Simulation summary

Hg$_3$O$_2$ (P-1) by PBEsol → calculated E$_{gap}$ 0.84 eV
CsRbK$_4$P$_2$ (R-3m) by r²SCAN+rVV10 → calculated E$_{gap}$ 1.73 eV
mercury indium sulfide (HgIn$_2$S$_4$) (P-42c) by HSE06 → calculated E$_{gap}$ 2.08 eV; vs experiment: HgIn2S4 (spinel, Fd-3m): band gap 2.0 eV (300 K, direct, optical)
Ag$_2$YBiS$_4$ (R-3m) by HSE06 → calculated E$_{gap}$ 1.45 eV